Simulation summary

AlCTa2 MAX phase
functional: DFT (r2SCAN)
volume per atom: 14.3 Å³ per atom

rhombohedral As4BrCa2Pr3 (R-3m), temperature: 300
functional: r2SCAN+rVV10
remark: without scattering by electrons
r2SCAN-BTE phonon thermal conductivity at room temperature, maximised over all directions: 3.87 W/m-K
isotopically pure average lattice thermal conductivity at room temperature (r2SCAN, BTE): 3.00 W/m-K
r2SCAN-BTE κl ∥ a at room temperature: 3.87 W/m-K
lattice thermal conductivity along the b axis at room temperature (BTE, r2SCAN): 3.87 W/m-K
κL along c at room temperature (r2SCAN-BTE): 1.20 W/m-K

Pt2ZrO4 (I41/a), (112) surface
functional: DFT (r2SCAN)
surface energy σ: 1.11 J/m2

MnFeB6 (Cm)
functional: DFT (r2SCAN)
volume per atom: 7.4 Å³ per atom